[r²SCAN+rVV10] hydroxyl-covered monoclinic ZrO2(-111) with a bridging OH density of 4.5 × 10¹⁴ cm⁻², surface Zr atom (bonded to 6 O, and to O of the adsorbate; 1.5 Å below the adsorbate-free surface's top heavy atom; one of 2 alike) beside reacted 2,2,6,6-tetramethyl-3,5-heptanedione (enol) (split into C11H19O2 (on Zr) and H (on O)), θ = 0.56 nm⁻² (remark: other products may be lower): minimum bond distance r_min(Zr–O) = 2.06 Å, maximum bond distance r_max(Zr–O) = 2.35 Å, Zr–O bond length to the adsorbate = 2.35 Å